Simulation summary

crystal, symmetry, functional, result
CaAlNbO5, "C2/c, no. 15", r2SCAN, rate of change of the band gap with pressure 9.7 meV/GPa; calculated slope of Eg versus the natural logarithm of volume -1.08 eV; calculated direct-gap volume deformation potential aV -0.55 eV; bulk modulus (K) 111 GPa
PtSeS, "C2/m, no. 12", r2SCAN+rVV10, average Bader charge of Pt 0.36 e; average Bader charge of Se -0.06 e; average Bader charge of S -0.30 e
triamminetrichlororhodium(III), "P2_1/m, no. 11", r2SCAN+rVV10, EFG Vzz (Rh) 0.61 ×10²¹ V/m²; ηQ(Rh) 0.71
AcAlV2O8, "P-3m1, no. 164", r2SCAN, mh (∥ ab) 1.4 m0
Sc8CO3N4, R-3m, r2SCAN, bulk modulus B 199 GPa
Y3RuSn2, Pnma, r2SCAN, Y 4d projected DOS at the Fermi level (states/eV per Y atom) 0.51; Ru 4d projected DOS at the Fermi level (states/eV per Ru atom) 0.97; Sn 5s projected DOS at the Fermi level (states/eV per Sn atom) 0.010; Sn 5p projected DOS at the Fermi level (states/eV per Sn atom) 0.51
LiZr5P6, "C2/m, no. 12", r2SCAN, plasma frequency ωp 4.32 eV; Fermi-surface rms average of vF 6.37 ×10⁵ m/s; ρλ 17.6 ×10⁻¹⁶ Ω m²; minimum plasma frequency 4.04 eV; maximum Drude plasma frequency 4.81 eV; resistivity–mean free path product along the best axis 14.6 ×10⁻¹⁶ Ω m²
HfTa2Sn, P21/m, r2SCAN, Hf 5d projected DOS at the Fermi level (states/eV per Hf atom) 0.70; Ta 5d projected DOS at the Fermi level (states/eV per Ta atom) 0.66; Sn 5s projected DOS at the Fermi level (states/eV per Sn atom) 0.008; Sn 5p projected DOS at the Fermi level (states/eV per Sn atom) 0.10
K2Ba(CO3)2, "R-3m, no. 166", r2SCAN, energy above the convex hull 36 meV/atom; cohesive energy of the solid 5.40 eV atom⁻¹; ρ_calc 3.12 g cm⁻³
RhPt3, "I4/mmm, no. 139", r2SCAN, heat of formation -0.03 eV atom⁻¹
Ag2Ga6Al, "P-6m2, no. 187", r2SCAN, Fermi-level density of states 0.36 per eV per atom
Y12Fe6Ge, Im-3, r2SCAN, G-modulus 24.0 GPa; modulus of elasticity in tension 62.9 GPa; Poisson's ratio 0.31; ρ_calc 5.25 g cm⁻³; bulk modulus (K) 54.9 GPa; universal elastic anisotropy index 0.21
NaCuScCl6, "C2, no. 5", r2SCAN, heat of formation -1.78 eV atom⁻¹
FeCoAl2, "P4/mmm, no. 123", r2SCAN, EFG Vzz (Al) 0.44 ×10²¹ V/m²; ηQ(Al) 0.84; magnitude of the Al quadrupole coupling constant 1.57 MHz; highest Al NQR frequency 0.428 MHz
CaZnGe, Pnma, r2SCAN, imaginary part of the dielectric constant due to interband transitions at 3 eV 21; imaginary part of the dielectric constant due to interband transitions at 5 eV 5.6
Rb2ZnGe, Cmcm, r2SCAN, heat of formation -0.18 eV atom⁻¹